DFT results

With B3LYP-D4/C-PCM, we obtain for the first intermediate in the aqueous cleavage of the Si-P bond of SiF3-PH2 (a cluster model of phosphorus-doped silicon) by OH⁻ (3 further explicit waters, etchant at 1 mol/L, associative path; at this point: adduct) a Si-P distance (bond to the leaving group) of 2.275 Å, a Si-O distance (new bond) of 1.669 Å and an angle between the new bond and the bond to the leaving group of 126 degrees.